Within HSEsol, LaInSe2 (Amm2) is found to have a heat of formation of -1.57 eV/atom.
Within DFT (r2SCAN), Mn3In (I4/mmm) is found to have a heat of formation of -0.04 eV/atom.